Calculated properties

At the r²SCAN+rVV10 level, CsCaSmCl6 (space group P-31c) shows a mean atomic volume of 35.6 Å^3/atom. According to r2SCAN, Ni2Rh3Pt4 (space group C2/m) has a modulus of rigidity of 105 GPa, a Young's modulus of elasticity of 274 GPa, a transverse contraction ratio of 0.31, a density of 16 g/cm³, a modulus of hydrostatic compression of 240 GPa and an elastic anisotropy (universal index) of 0.48. At the r²SCAN+rVV10 level, ordered Ga1.5Al0.5Br3 (space group Cmc21) shows an electron effective mass me* along the b direction of 0.79 mₑ, an electron effective mass along [100] of 0.99 mₑ and an effective electron mass in the c direction of 1.4 mₑ. According to r2SCAN, Dy12Mn5C15 (space group P-62m) has an average net Bader charge per Dy atom of 1.68 e, an average net Bader charge per Mn atom of 0.44 e and an average net Bader charge per C atom of -1.49 e. At the r2SCAN level, V2RhPd5 (space group Pbam) shows a mean atomic volume of 14.4 Å^3/atom. According to r2SCAN, Ba5LaPt4 (space group C2/m) has a heat of formation of -0.83 eV atom⁻¹. According to r2SCAN, SrTi2F10 (space group C2/c) has a modulus of rigidity of 24.0 GPa, a Young's modulus of elasticity of 62.8 GPa, a transverse contraction ratio of 0.31, a density of 3.71 g/cm³, a modulus of hydrostatic compression of 54.2 GPa and an elastic anisotropy (universal index) of 1.7. According to r2SCAN, ZrPt5Sb (space group P4/mmm) has a σ_abs/V for a small spherical nanoparticle in water at λ = 400–700 nm of 8.8 μm²/μm³ and a σ_abs/V for a small spherical nanoparticle in water at λ = 700–1350 nm of 3.9 μm²/μm³. At the r²SCAN+rVV10 level, Ba6OSe3S2 (space group C2/m) shows an electron effective mass mn* (density of states) of 0.62 mₑ, an effective DOS Nc (T = 300 K) of 1.2e+19 per cm³, an energy offset of the second conduction band from the first of 0.51 eV, a hole mass of 1.0 mₑ, a mdh* of 1.7 mₑ and an effective density of states in the valence band at room temperature of 5.4e+19 per cm³. At the r2SCAN level, CaIn6Ga (space group P4/mmm) shows a reflectance at 450 nm of 84 %, a reflectance at 550 nm of 85 %, a reflectance at 633 nm of 86 % and a reflectance at 650 nm of 86 %. At the r2SCAN level, Fe6CoRh (space group P4/mmm) shows an ε″ (interband, 0.5 eV) of 69, an ε″ (interband, 0.75 eV) of 44, an ε″ (interband, 1 eV) of 31, an ε″ (interband, 1.25 eV) of 28, an ε″ (interband, 1.5 eV) of 26 and an ε″ (interband, 2 eV) of 23. According to r2SCAN, MgTiRhAl (space group F-43m) has a slope of Eg versus pressure of 14.7 meV/GPa, a calculated band gap volume deformation potential of -2.07 eV, a calculated volume deformation potential of the minimum direct band gap of -2.03 eV and a modulus of hydrostatic compression of 140 GPa. According to r²SCAN+rVV10, the 121Sb Mössbauer spectrum of Sr3Pt2Sb4 (space group C2/m) has an average Mössbauer isomer shift (IS) referenced to InSb of 0.21 mm/s. According to r2SCAN, ScZr2Pd (space group I4/mmm) has a Bader volume averaged over Sc sites of 12.2 Å3, a Bader volume averaged over Zr sites of 22.5 Å3 and a Bader volume averaged over Pd sites of 25.3 Å3. At the r2SCAN level, Ba2IrGe2 (space group C2/m) shows an electronic density of states N(EF) with SO coupling of 0.41 per eV per atom. At the HSE06 level, SrV4O8 (space group C2/m) shows a largest sphere-integrated V moment magnitude of 1.47 μB. According to r2SCAN, MoMn4Ru (space group F-43m) has a mean atomic volume of 13.2 Å^3/atom. According to r2SCAN, Bi4V2O11 (space group P-1) has an O 2p electron count per atom (filled states) of 4.9 and a centroid of the occupied O 2p PDOS (E_VBM = 0) of -2.64 eV. At the r²SCAN+rVV10 level, K2PuBr4Cl2 (space group C2/m) shows a magnetic moment of 0.44 μB/atom. According to r2SCAN, Zr9Al4O3 (space group P63/mmc) has a CIELAB lightness L* of 77, an a* coordinate in CIELAB color space of 0.00, a CIELAB b* of 1 and a CIELAB chroma of 1. At the HSE06 level, Rb3MnBr5 (space group I4/mcm) shows a calculated Eg of 4.86 eV. According to r2SCAN, Zr3CoNiPdAl3 (space group P-6) has a magnetic moment of 0.00 μB/atom. At the r²SCAN+rVV10 level, La4CBi2 (space group I4/mmm) shows a Bader volume averaged over La sites of 25.6 Å3, a Bader volume averaged over C sites of 17.0 Å3 and a Bader volume averaged over Bi sites of 50.8 Å3. According to r2SCAN, Pd4Bi3 (space group I4/mmm) has a mean atomic volume of 20.1 Å^3/atom. At the r2SCAN level, Mg8Rh2Pt (space group C2/m) shows an average net Bader charge per Mg atom of 1.48 e, an average net Bader charge per Rh atom of -3.89 e and an average net Bader charge per Pt atom of -4.04 e. According to r²SCAN shifted to the HSE06 gap, Ba3CaRuO6 (space group R-3c) has a calculated absorption onset energy minus bandgap of 0.14 eV, a direct optical absorption onset E_onset at 10 μm⁻¹ of 4.10 eV, a linear absorption coefficient (direct transitions, 589 nm) of 0.95 per μm and a η_max of an ideal 0.5 μm thick solar cell (direct transitions only) of 9.0 %. According to r2SCAN, YCo2Al (space group Pmma) has a local magnetic moment on Y of -0.05 μB. At the r2SCAN level, YSc4Se5 (space group Immm) shows an ε″ (interband, 0.5 eV) of 7.6, an ε″ (interband, 0.75 eV) of 3.6, an ε″ (interband, 1 eV) of 2.7, an ε″ (interband, 1.25 eV) of 2.4, an ε″ (interband, 1.5 eV) of 2.4 and an ε″ (interband, 2 eV) of 2.2. According to r²SCAN+rVV10, Cs4Cu2BiAs (space group Amm2) has a valence-band separation Ev1 − Ev2 of 0.06 eV. According to r2SCAN, Li2Tl2IrO6 (space group C2/m) has a mean atomic volume of 13.0 Å^3/atom. According to r2SCAN, MgSi (space group Cmcm) has a second-order elastic constant C11 of 99.6 GPa, a second-order elastic constant C12 of 43.7 GPa, a second-order elastic constant C13 of 39.3 GPa, a second-order elastic constant C22 of 109 GPa, a second-order elastic constant C23 of 43.7 GPa and a second-order elastic constant C33 of 159 GPa. At the r2SCAN level, RhIr3Al4 (space group I4/mmm) shows an ε1 at 633 nm of 1.2 and an imaginary relative permittivity (2nk) at 633 nm of 15.